DFT results

| Crystal | Symmetry | Case | Theory | Remark | Result |
|---|---|---|---|---|---|
| ordered Hf0.75Zr0.25Ru | Pmmm | neutral hydrogen interstitial, vs. pure elements, 32 atoms/cell | OFR2 | doubtful: it includes the strain energy of another functional's geometry | ΔEf 0.24 eV |
| WPd5Pt3 | Imm2 | - | r²SCAN | - | D(E) averaged from about 0.4 eV below to about 0.4 eV above EF 0.798 states/eV per atom; energy of mixing ΔE_mix (reference states: WPt8 and WPd8, both in space group I4/mmm) -28.78 meV atom⁻¹ |
| intermetallic TaPt2 | Cmcm | - | r²SCAN | - | ΔEf -0.81 eV atom⁻¹ |
| vanadium hafnium tantalum carbide VHfTaC3 | I4mm | (110) slab, 6.6 Å thick layer | SevenNet-l3i5 (machine-learned potential) | - | E_surf 1.78 J/m² |
| O4Rb2Te | I4/mmm | neutral hydrogen interstitial, vs. pure elements, 35 atoms/cell | r²SCAN | - | ΔEf 0.20 eV |
| MgZnO2 | Pmmn | - | rigid-ion Morse (force field) | - | bulk modulus B0 179 GPa |
| Li2Ba2ZrS5 | C2/m | (010) surface, 8.0 Å film | rVV10 | - | E_vac − E_CBM 2.88 eV |
| hafnium zirconium iron germanide Hf2ZrFe4Ge4 | C2/m | - | r2SCAN+rVV10 | - | D(E) averaged from about 0.4 eV below to about 0.4 eV above EF 0.548 states/eV per atom; spin polarization near EF -43.21 %; maximum spin magnetic moment on a single atom 2.521 μB |
| intermetallic SrPdZnSn2 | P4/nmm | - | HSE | - | D(E) averaged from about 0.2 eV below to about 0.2 eV above EF 0.339 states/eV per atom |
| SnAsSe3 | P63mc | - | r²SCAN | - | D(E) averaged from about 0.2 eV below to about 0.2 eV above EF 0.501 states/eV per atom |
| intermetallic ScPtAg | P4/nmm | - | DFT-LDA | - | D(E) averaged from about 0.2 eV below to about 0.2 eV above EF 0.529 states/eV per atom |
| francium antimonide Fr2Sb3 | Fmmm | - | GGA-PBEsol | doubtful: the gap is so narrow that the bands may be inverted | hole effective mass mh* harmonically averaged over directions 0.372 m₀ |
| BaTa2O6 | P4/mmm | neutral O vacancy (2-fold site), 36-atom cell | optB88-vdW | doubtful: the moment doesn't fit the electron count, so bands are partly filled on this k-mesh | total spin moment ms of the cell 1.271 μB; maximum spin magnetic moment on a single atom 0.179 μB |
| Ta3Mo | Pmma | (100) surface, 9.2 Å film | r2SCAN+SOC | - | D(E) averaged from about 0.2 eV below to about 0.2 eV above EF 1.029 states/eV per atom |
| scandium hafnium tin carbide Sc3HfSn2C2 | P3m1 | (11-20) slab, 6.7 Å thick layer | optB88-vdW | - | vacuum work function 2.76 eV |
| intermetallic Ti5Ru3 | P4/mmm | - | PET-MAD-S 1.6 (machine-learned potential) | - | bulk modulus B0 138 GPa |